PrCoGe₃ in No. 107 / r²SCAN / Pr 5d projected DOS at the Fermi level (states/eV per Pr atom): 0.25 / Co 3d projected DOS at the Fermi level (states/eV per Co atom): 0.60 / Ge 4s projected DOS at the Fermi level (states/eV per Ge atom): 0.045 / Ge 4p projected DOS at the Fermi level (states/eV per Ge atom): 0.21
CsRb₂Ge₂Cl₇ in No. 12 / r²SCAN+rVV10 / effective hole mass parallel to a: 0.21 m_0 / m_h* (∥ b): 0.21 m_0 / hole effective mass perpendicular to the ab plane: 25 m_0
CsAuSiH6 in P1 / r²SCAN shifted to the HSE06 gap / n(0): 1.79 / ion-clamped dielectric constant: 3.21 / index of refraction at 589 nm: 1.84 / static electronic birefringence: 0.063 / birefringence at 589 nm: 0.067 / ν_d: 23
VFeIr₂ in No. 123 / r²SCAN / net magnetic moment μ: 0.46 μB per atom
Ru₆Al₅As in No. 71 / r²SCAN / volume: 13.3 Å^3/atom
ScNi₄B in No. 191 / r²SCAN / volume-normalised absorption cross-section of a small spherical particle in water over 400–700 nm: 17 μm²/μm³ / volume-normalised absorption cross-section of a small spherical particle in water over 700–1350 nm: 4.0 μm²/μm³
Sr₂P₇I in No. 198 / r²SCAN+rVV10 / energy above the convex hull: 0.0 meV per atom / cohesive energy E_c: 3.83 eV per atom / density: 3.50 g/cc / formation enthalpy with spin-orbit coupling: -0.809 eV per atom
PdAuZn₂ in No. 123 / r²SCAN / Pd 4d projected DOS at the Fermi level (states/eV per Pd atom): 0.20 / Au 5d projected DOS at the Fermi level (states/eV per Au atom): 0.065 / Zn 3d projected DOS at the Fermi level (states/eV per Zn atom): 0.006
Cs₂HgF₄ in No. 139 / r²SCAN / elastic modulus c11: 55.6 GPa / elastic modulus c12: 15.8 GPa / elastic modulus c13: 25.9 GPa / elastic modulus c33: 62.8 GPa / elastic modulus c44: 7.4 GPa / elastic modulus c66: 9.5 GPa
Ca2LaSbO6 in Pc / r²SCAN shifted to the HSE06 gap / absorption threshold for vertical transitions at α = 1 μm⁻¹: 6.11 eV / calculated absorption onset relative to the band gap: 0.37 eV / absorption threshold for vertical transitions at α = 10 μm⁻¹: 6.35 eV / α_dir(589 nm): 0.00 per μm / theoretical maximum power conversion efficiency of a 0.5 μm thick solar cell from direct absorption: 0.0 %
LaMg₄Pd in No. 51 / r²SCAN / La 5d projected DOS at the Fermi level (states/eV per La atom): 1.89 / La 4f projected DOS at the Fermi level (states/eV per La atom): 0.14 / Pd 4d projected DOS at the Fermi level (states/eV per Pd atom): 0.13
C₁₇H₁₉ClN₂Ti in No. 2 / HSE06 / calculated min. direct gap: 2.54 eV / calculated energy gap including spin-orbit interaction: 2.52 eV
C₁₅H₉N in No. 43 / r²SCAN+rVV10 / d_NN(C–H): 1.08 Å / C–C nearest-neighbor distance: 1.21 Å / d_NN(C–N): 1.34 Å
RbBa₂MnCl₈ in No. 2 / r²SCAN+U+rVV10 / average electron effective mass: 11.00 m_0
CaAuF₆ in No. 2 / r²SCAN / effective hole mass m_h parallel to [011̄]: 0.89 m_0
SrRh₂Sn₂ in No. 139 / r²SCAN / volume-normalised absorption cross-section of a small spherical particle in water over 400–700 nm: 18 μm²/μm³ / volume-normalised absorption cross-section of a small spherical particle in water over 700–1350 nm: 7.2 μm²/μm³